Simulation summary

MS-PBEl run on RhTi2Si2 (P4/mbm), As at the Si position, on 1 of 12 sublattice sites finished: electronic DOS in a window of about ±0.4 eV centered on the Fermi energy = 0.500 states/eV per atom